[LAK on r2SCAN geometries] amorphous InGaZnO4 cooled from the melt at 270 K/ps, O atom (neighbours Ga at 1.86 Å (which has 4 O), Zn at 1.90 Å (4 O), In at 2.10 Å (4 O); 2.7 Å from the defect) at an O vacancy (charge +1; the missing O was bonded to 2 In and 1 Zn; nearest metals Zn at 1.9 Å, In at 2.2 Å, In at 2.5 Å, Zn at 2.8 Å and Zn at 3.1 Å) (remark: not checked against measurements; a learned potential made the glass; this form is never the stable one in HSE06): ¹⁷O isotropic hfcc = -63.8 MHz, ¹⁷O hyperfine principal value (smallest in magnitude) = -53.4 MHz, intermediate-magnitude principal value of the ¹⁷O hyperfine tensor = -53.5 MHz, largest-magnitude ¹⁷O A-tensor principal component = -84.5 MHz